First-principles data

| Crystal | Case | Theory | Remark | ⁶⁷Zn quadrupolar coupling constant C_Q [MHz] |
|---|---|---|---|---|
| amorphous ternary oxide containing indium and zinc in a mole ratio of 1 to 3 | Zn atom (bonded to 5 O; to 4 O without the defect; 2.52 Å from the defect) at interstitial H (charge -1; as a hydroxyl; nearest metals Zn at 2.5 Å, Zn at 2.6 Å, Zn at 2.7 Å, Zn at 2.7 Å and Zn at 2.8 Å) | LAK on r²SCAN geometries | such values missed their lab check; a learned potential made the glass; it may ionize in a larger cell; metals trap two of the electrons, and in HSE06 such forms are almost never as stable as charge +1; includes a lasting rearrangement of the glass | 26.0 |
| amorphous ternary oxide containing gallium and zinc in a mole ratio of 1 to 5 | Zn atom (bonded to 4 O; 3.65 Å from the defect) at interstitial H (charge +1; as a hydroxyl; nearest metals Zn at 2.4 Å, Zn at 2.4 Å, Zn at 2.5 Å, Zn at 2.6 Å and Zn at 2.8 Å) | HSE06 on r²SCAN geometries | such values missed their lab check; a learned potential made the glass; includes a lasting rearrangement of the glass | -11.2 |